DFT results

With DFT (r2SCAN), we obtain for MgNa2H4 in I4/mmm, tetragonal (remark: doubtful) an effective mass of electrons of 0.59 m_0.

With PBEsol+SOC, we obtain for PtCo in P-3m1, trigonal an average DOS within approximately ±0.2 eV of the Fermi level of 0.777 states/eV per atom, a largest on-site spin moment of 1.851 μ_B and a largest orbital moment magnitude on any atom of 0.086 μ_B. When PtCo (CuAuI type, P4/mmm) is measured, the ordered moment is 1.6 μB (for Co, atomically ordered).

With DFT (PBEsol), we obtain for BiInK2I6 in R3, rhombohedral a hole eff. mass (directional harmonic avg.) of 0.166 m_0, a G_H of 4.10 GPa, an isotropic Young's modulus in the Voigt–Reuss–Hill (VRH) scheme of 11.18 GPa, an elastic stiffness constant C11 of 20.19 GPa and an elastic stiffness constant C12 of 12.68 GPa.

Calculations on Ag3Pd in P6_3/mmc, hexagonal with SCAN yield an average DOS within approximately ±0.2 eV of the Fermi level of 0.279 states/eV per atom.

Calculations on Pd6AuCu in P4/mmm (+2.4% uniaxial strain along [001], other dimensions held) with EAM (force field) yield an energy difference ΔE with respect to the unstrained lattice of 5.362 meV atom⁻¹ and a σ (uniaxial, tension positive) of 4.733 GPa.

With MGGAC, we obtain for Ir4Nb3HfCa2 in C222, orthorhombic (pressurized to 2 GPa) an average DOS within approximately ±0.2 eV of the Fermi level of 0.363 states/eV per atom.

Calculations on Sr6IrO in P-31m (on the lattice of Ba6IrO) with hybrid DFT (HSE06) (remark: doubtful: the average over energy may be far from the value at the Fermi level itself, and can even change the other way) yield an average DOS within approximately ±0.2 eV of the Fermi level of 0.615 states/eV per atom.

With SCAN, we obtain for InAuZr in P4_2/mmc, tetragonal (remark: doubtful: it includes the strain energy of another functional's geometry) an energy relative to the F-43m ordering of 333.0 meV atom⁻¹.

With r2SCAN+D3(BJ), we obtain for GaRuCl6 in R-3, rhombohedral a largest on-site spin moment of 0.747 μ_B.

Calculations on Mn4Pt5Ni in P4/mmm (at 1.5 GPa) with DFT (r2SCAN) yield a calculated band-gap energy of 0.00 eV.

Calculations on TiCdBaSe4 in P2_1/m, monoclinic with SevenNet-0 (machine-learned potential) yield a ΔE_f of -1.21 eV/atom.

Calculations on Ru8Pt in I4/mmm, tetragonal with DFT (PBEsol) yield a volume per atom of 13.5 Å³ per atom.

Calculations on Bi2RaO6 in P-31m, trigonal with hybrid DFT (HSE06) yield a ΔE_f of -1.34 eV/atom.

With SevenNet-l3i5 (machine-learned potential), we obtain for GaTlF6 in R-3, rhombohedral a volume per atom of 14.8 Å³ per atom.

With WC, we obtain for CrTaNbN3 in P3m1 an average DOS within approximately ±0.2 eV of the Fermi level of 0.395 states/eV per atom, a spin polarization near the Fermi level of -18.09 % and a largest on-site spin moment of 2.010 μ_B.

With PBEsol+SOC, we obtain for AgGdOSe in P4/nmm, tetragonal an effective mass of electrons of 0.19 m_0.